| Formula | Symmetry | Theory | Average Bader volume per Cs atom [Å^3] | Average Bader volume per Rb atom [Å^3] | Average Bader volume per Bi atom [Å^3] | Average Bader volume per I atom [Å^3] |
|---|---|---|---|---|---|---|
| CsRb2BiI6 | R3 | r²SCAN+rVV10 | 40.3 | 30.6 | 24.6 | 57.7 |